DFT results

CsTlCdTiO4 in I-4 was studied in hybrid DFT (HSE06), where its median ħω of optical transitions equals 8.469 eV. Within hybrid DFT (HSE06), Mg2AgGaSe4 in I-42m is found to have a median ħω of optical transitions of 6.787 eV. Be8Se7O in P3m1 was studied in hybrid DFT (HSE06), where its median ħω of optical transitions equals 7.647 eV. HfGeO4 in P4/nbm was studied in HLE16, where its median ħω of optical transitions equals 9.009 eV.